| Formula | Case | Theory | Remark | Nearest-neighbor Al-Mo distance (shortest) [Å] | Minimum Al-Al internuclear distance [Å] | Al solute Bader net charge [e] | Solute-induced expansion normal to the boundary (relative to the clean boundary) [Å] |
|---|---|---|---|---|---|---|---|
| Al solute at the bcc Mo Σ3 (110) twist boundary | substitutional at Mo site, 4.75 solute atoms/nm² | r²SCAN | the solute's site lies off the boundary plane | 2.68 | 2.73 | 0.94 | -0.04 |